Calculated properties

| compound | symmetry | system | theory | remark | result |
|---|---|---|---|---|---|
| ZrMoN2 | P-6m2 | (11-20) surface, 8.8 Å film | DFT-PBE | doubtful: it includes the strain energy of another functional's geometry | surface energy 2.01 J/m² |
| GeBiSbTe4 | - | two-dimensional (2D) nanosheet | DFT-r2SCAN | doubtful | electron affinity 4.82 eV |
| Ga2Al2SiO8 | C2/m | (001) surface, 14.9 Å film | PBE0 | - | computed smallest direct gap 4.189 eV |
| Al5GaSe3S3 | - | two-dimensional (2D) nanosheet | DFT-r2SCAN | doubtful | hole mass (harmonic mean over directions) 2.936 m_e |
| BaSrHf2O6 | Cmmm | - | SevenNet-l3i5 (machine-learned potential) | - | formation energy -3.37 eV per atom |
| ordered Sc0.5In0.5N | - | (11-20) surface slab, about 8 Å thick ({110} on the underlying cubic axes), with P for the outermost N | DFT-PBEsol | - | density of states within about 0.2 eV of the Fermi level 0.350 states/eV per atom |
| NbSi2 (niobium disilicide) | P3_212 | neutral O_i, 27-atom cell, Nb-rich | SevenNet-l3i5 (machine-learned potential) | - | formation energy 0.34 eV |
| Hf2ZrSnO8 | Pmmm | La_Hf (site 1 of 2), 1 in 4 | DFT-r2SCAN | doubtful | computed widest gap near the Fermi level 2.792 eV |
| TaSbO5 | Amm2 | neutral Li_i, 28-atom cell, from the pure elements | MACE-MPA-0+D3(BJ) (machine-learned potential) | - | formation energy -2.73 eV |
| InSbGaAl2As5 | Cm | - | DFT-PBEsol | doubtful: the cell and its end members may not have kept one structure | energy of mixing from In2GaAl2As5 and Sb2GaAl2As5 in the Cm structure 29.29 meV/atom |
| Zr3NbMoWN6 | Cm | - | DFT-PBEsol | - | density of states within about 0.4 eV of the Fermi level 0.379 states/eV per atom; energy of mixing from Zr3NbMo2N6 and Zr3NbW2N6 in the Cm structure 6.378 meV/atom |
| SnPtS4 | P2/m | two-dimensional (2D) nanosheet, 3 layers | DFT (LDA) | - | electron affinity 5.17 eV |